DFT results

When Cl6Cs2HgNi [I4/mmm, tetragonal] is calculated with hybrid DFT (HSE06), the calculated bandgap is 1.85 eV.
We ran DFT (r2SCAN) on the Ba3P6Si4 (001) surface [P2_1/m, monoclinic] and found that its surface formation energy is 0.65 J/m2.
When Na2Ni3O5 [P-1, triclinic] is calculated with r2SCAN+U, the calculated smallest direct band-gap energy Eg,dir is 0.38 eV.
We ran DFT (r2SCAN) on Heusler MnRh2Sn [Fm-3m, cubic] and found that its current spin polarization (I_maj − I_min)/(I_maj + I_min) is 86 %, its ωp,min over all directions is 4.84 eV, its maximum plasma frequency over all directions is 4.84 eV, its resistivity–MFP product is 15.6 10⁻¹⁶ Ω m², its best-axis resistivity scaling figure of merit ρ0 × λ is 15.6 10⁻¹⁶ Ω m² and its (ρλ)_max (worst axis) is 15.6 10⁻¹⁶ Ω m².
When Ag3BaIn3 [Pmmn, orthorhombic] is calculated with DFT (r2SCAN), the bulk modulus is 56 GPa.
We ran r2SCAN+rVV10 on AgCdAlTe3 [Cc] and found that its shear modulus G is 15 GPa and its modulus of elasticity is 42 GPa.
We ran DFT (PBEsol) on S3Sr2Zn [Pnma, orthorhombic] and found that its shear modulus G is 32 GPa and its modulus of elasticity is 80 GPa.
We ran DFT (PBEsol) on Al8CdGa7Sb16 [P1, triclinic] and found that its ρ_calc is 4.93 g/cm³, its energy above the convex hull of competing phases is 16 meV per atom and its DOS at the Fermi level is 0.20 per eV per atom.